Calculated properties

## Ba4SeSH4 (#65)
PBEsol results
Hill-averaged shear modulus GH: 18.00 GPa
Hill Young's modulus EH: 46.83 GPa
ω_max(Γ) of the simulation cell: 883.7 1/cm
mixing energy relative to Ba2SeH2 and Ba2SH2 in the I4/mmm structure: 3.753 meV/atom
νH: 0.301
polycrystalline longitudinal sound velocity: 3.589 km s⁻¹

## ordered PbHf0.5Ti0.5O3 (#8)
MACE-MPA-0 (machine-learned potential) results
Hill-averaged shear modulus GH: 40.68 GPa
Hill Young's modulus EH: 108.2 GPa
ω_max(Γ) of the simulation cell: 694.7 1/cm
mixing energy relative to PbHfO3 and PbTiO3 in the Ima2 structure: 1.175 meV/atom
νH: 0.329
polycrystalline longitudinal sound velocity: 4.394 km s⁻¹

## Mg2Cd4S5Se (#25)
MACE-MPA-0 (machine-learned potential) results
Hill-averaged shear modulus GH: 32.82 GPa
Hill Young's modulus EH: 85.07 GPa
νH: 0.296
polycrystalline longitudinal sound velocity: 4.762 km s⁻¹
polycrystalline transverse sound velocity: 2.563 km s⁻¹
Debye temperature from elastic constants: 311.6 K

## ordered HfTa0.5Nb0.5C2 (#139)
PET-OMat-S (machine-learned potential) results
Hill-averaged shear modulus GH: 186.6 GPa
Hill Young's modulus EH: 453.0 GPa
C11: 565.1 GPa
C12: 113.0 GPa
C13: 111.3 GPa
C33: 573.8 GPa

## NaYRuH6 (#216)
MACE-MPA-0 (machine-learned potential) results
Hill-averaged shear modulus GH: 51.19 GPa
Hill Young's modulus EH: 126.9 GPa
C11: 145.8 GPa
C12: 49.09 GPa
C44: 53.15 GPa
νH: 0.240

## ScRhSe (F-43m)
MACE-MPA-0 (machine-learned potential) results
Hill-averaged shear modulus GH: 32.54 GPa
Hill Young's modulus EH: 89.52 GPa
C11: 152.4 GPa
C12: 103.6 GPa
C44: 39.45 GPa
νH: 0.376

## In5N2P2Sb (#160)
PET-OMat-S (machine-learned potential) results
Hill-averaged shear modulus GH: 23.20 GPa
Hill Young's modulus EH: 61.68 GPa
C11: 91.35 GPa
C12: 43.64 GPa
C13: 39.25 GPa
C33: 117.9 GPa

## InScB2Sb4 (#121)
MACE-MPA-0 (machine-learned potential) results
remark: doubtful: it relaxed to a cell whose proportions differ from the given one's by over 8%
Hill-averaged shear modulus GH: 10.04 GPa
Hill Young's modulus EH: 28.00 GPa
C11: 54.71 GPa
C12: 34.47 GPa
C13: 36.36 GPa
C33: 82.79 GPa

## FeIn2Si (#194)
PET-OMat-S (machine-learned potential) results
remark: doubtful: it relaxed to a cell whose proportions differ from the given one's by over 8%
Hill-averaged shear modulus GH: 29.60 GPa
Hill Young's modulus EH: 80.22 GPa
C11: 179.6 GPa
C12: 109.8 GPa
C13: 75.59 GPa
C33: 77.84 GPa

## AgAl3Sb2Te2 (#115)
PET-MAD-S 1.6 (machine-learned potential) results
Hill-averaged shear modulus GH: 21.31 GPa
Hill Young's modulus EH: 55.60 GPa
C11: 80.33 GPa
C12: 22.35 GPa
C13: 38.08 GPa
C33: 69.91 GPa

## MgNi4Sb (#216)
PET-OMat-S (machine-learned potential) results
Hill-averaged shear modulus GH: 45.78 GPa
Hill Young's modulus EH: 122.6 GPa
C11: 173.2 GPa
C12: 103.6 GPa
C44: 54.98 GPa
νH: 0.339

## AlNbO4 (#30)
SevenNet-0 (machine-learned potential) results
Hill-averaged shear modulus GH: 71.67 GPa
Hill Young's modulus EH: 191.6 GPa
νH: 0.337
polycrystalline longitudinal sound velocity: 7.746 km s⁻¹
polycrystalline transverse sound velocity: 3.845 km s⁻¹
Debye temperature from elastic constants: 586.8 K

## ordered Ba0.5Sr0.25Ca0.25Te (#10)
PET-MAD-S 1.6+D3(BJ) (machine-learned potential) results
Hill-averaged shear modulus GH: 20.74 GPa
Hill Young's modulus EH: 52.06 GPa
νH: 0.255
polycrystalline longitudinal sound velocity: 3.575 km s⁻¹
polycrystalline transverse sound velocity: 2.050 km s⁻¹
Debye temperature from elastic constants: 201.0 K

## ordered Sn0.5Ge0.2Si0.3 (#44)
PET-MAD-S 1.6 (machine-learned potential) results
Hill-averaged shear modulus GH: 28.13 GPa
Hill Young's modulus EH: 72.07 GPa
νH: 0.281
HV (empirical estimate): 4.247 GPa
polycrystalline longitudinal sound velocity: 4.336 km s⁻¹
polycrystalline transverse sound velocity: 2.393 km s⁻¹

## RuGe (#221)
PET-OMAD-S (machine-learned potential) results
Hill-averaged shear modulus GH: 84.67 GPa
Hill Young's modulus EH: 224.8 GPa
C11: 377.6 GPa
C12: 137.2 GPa
C44: 66.75 GPa
νH: 0.328

## Ta4GaSi (I422)
MACE-MPA-0 (machine-learned potential) results
Hill-averaged shear modulus GH: 87.49 GPa
Hill Young's modulus EH: 231.6 GPa
C11: 330.6 GPa
C12: 187.2 GPa
C13: 163.5 GPa
C33: 290.6 GPa

## AlGa3O6 (Cm)
r²SCAN results
Hill-averaged shear modulus GH: 86.33 GPa
Hill Young's modulus EH: 224.4 GPa
ω_max(Γ) of the simulation cell: 785.1 1/cm
mixing energy relative to Ga2O3 and Al2O3 in the C2/m structure: 12.40 meV/atom
νH: 0.300
polycrystalline longitudinal sound velocity: 7.521 km s⁻¹

## Nb2V3Fe (#166)
HSE06 results
Hill-averaged shear modulus GH: 87.52 GPa
Hill Young's modulus EH: 232.7 GPa
C11: 333.6 GPa
C12: 154.8 GPa
C13: 179.1 GPa
C33: 356.1 GPa

## ordered Mg2In0.5Ga0.5BiN4 (#6)
MACE-MPA-0 (machine-learned potential) results
Hill-averaged shear modulus GH: 46.72 GPa
Hill Young's modulus EH: 122.4 GPa
νH: 0.310
polycrystalline longitudinal sound velocity: 5.450 km s⁻¹
polycrystalline transverse sound velocity: 2.859 km s⁻¹
Debye temperature from elastic constants: 388.3 K

## Ga5Sb3Se3 (Pmm2)
PET-MAD-S 1.6 (machine-learned potential) results
Hill-averaged shear modulus GH: 21.15 GPa
Hill Young's modulus EH: 52.72 GPa
νH: 0.247
polycrystalline longitudinal sound velocity: 3.515 km s⁻¹
polycrystalline transverse sound velocity: 2.039 km s⁻¹
Debye temperature from elastic constants: 221.3 K

## Au2In2SnSb (#115)
MACE-MPA-0 (machine-learned potential) results
Hill-averaged shear modulus GH: 8.56 GPa
Hill Young's modulus EH: 24.51 GPa
C11: 74.19 GPa
C12: 57.28 GPa
C13: 47.99 GPa
C33: 86.75 GPa

## Sc4In3N7 (#166)
PET-OMat-S (machine-learned potential) results
Hill-averaged shear modulus GH: 116.3 GPa
Hill Young's modulus EH: 286.9 GPa
C11: 354.0 GPa
C12: 100.1 GPa
C13: 86.22 GPa
C33: 361.2 GPa

## Hf5ScRu4Ga2 (#139)
PET-OMat-S (machine-learned potential) results
Hill-averaged shear modulus GH: 65.78 GPa
Hill Young's modulus EH: 171.8 GPa
ω_max(Γ) of the simulation cell: 257.8 1/cm
mixing energy relative to Sc3Ru2Ga and Hf3Ru2Ga in the P4/mmm structure: -6.743 meV/atom
νH: 0.306
polycrystalline longitudinal sound velocity: 4.476 km s⁻¹

## AgHg2GaSe4 (I-42m)
PBEsol results
Hill-averaged shear modulus GH: 16.28 GPa
Hill Young's modulus EH: 44.49 GPa
C11: 69.31 GPa
C12: 49.70 GPa
C13: 49.11 GPa
C33: 65.83 GPa

## RbCdInBr6 (#149)
PET-OMAD-S (machine-learned potential) results
Hill-averaged shear modulus GH: 4.48 GPa
Hill Young's modulus EH: 11.84 GPa
C11: 29.28 GPa
C12: 14.35 GPa
C13: 9.04 GPa
C33: 7.54 GPa

## Na2LiAu3C6 (R32)
PET-OMat-S+D3(BJ) (machine-learned potential) results
Hill-averaged shear modulus GH: 19.54 GPa
Hill Young's modulus EH: 50.44 GPa
C11: 25.38 GPa
C12: 17.61 GPa
C13: -5.01 GPa
C33: 475.7 GPa

## BaCa2Si6 (#148)
PET-OMAD-S (machine-learned potential) results
Hill-averaged shear modulus GH: 33.79 GPa
Hill Young's modulus EH: 85.02 GPa
ω_max(Γ) of the simulation cell: 427.6 1/cm
mixing energy relative to BaSi2 and CaSi2 in the P-3m1 structure: 8.895 meV/atom
νH: 0.258
polycrystalline longitudinal sound velocity: 5.680 km s⁻¹

## ordered ZnZr0.5Ti0.5O3 (#146)
rigid-ion Morse (force field) results
Hill-averaged shear modulus GH: 99.18 GPa
Hill Young's modulus EH: 254.7 GPa
C11: 333.1 GPa
C12: 123.2 GPa
C13: 130.5 GPa
C33: 332.7 GPa

## ordered AgInZrTe1.5Se1.5 (#6)
PET-MAD-S 1.6 (machine-learned potential) results
Hill-averaged shear modulus GH: 13.94 GPa
Hill Young's modulus EH: 36.31 GPa
ω_max(Γ) of the simulation cell: 228.2 1/cm
mixing energy relative to AgInZrTe3 and AgInZrSe3 in the P21/m structure: 24.61 meV/atom
νH: 0.303
polycrystalline longitudinal sound velocity: 2.834 km s⁻¹

## ordered In0.2Al0.8Sb (#8)
PET-OMat-S+D3(BJ) (machine-learned potential) results
Hill-averaged shear modulus GH: 25.52 GPa
Hill Young's modulus EH: 65.66 GPa
νH: 0.286
HV (empirical estimate): 3.854 GPa
polycrystalline longitudinal sound velocity: 4.317 km s⁻¹
polycrystalline transverse sound velocity: 2.362 km s⁻¹

## BaSnTeO6 (#188)
SevenNet-l3i5 (machine-learned potential) results
Hill-averaged shear modulus GH: 34.34 GPa
Hill Young's modulus EH: 90.18 GPa
C11: 173.6 GPa
C12: 91.69 GPa
C13: 39.10 GPa
C33: 94.27 GPa

## Cs2MoCl5 (#123)
HISS results
remark: not the ground state
Hill-averaged shear modulus GH: 7.72 GPa
Hill Young's modulus EH: 19.19 GPa
C11: 18.65 GPa
C12: 2.49 GPa
C13: 6.13 GPa
C33: 65.36 GPa